{"formula": "an O vacancy with added H and OH near the interface of SiO2 on Si(001) (model 3)", "case": "0.4 Å into the amorphous SiO2 from interface 1", "xc": "HISS", "remark": "one site in one model; shallow levels aren't counted; a lower structure may be missing; its depth differs with its charge", "stable charge across the gap of Si [e]": 0.00}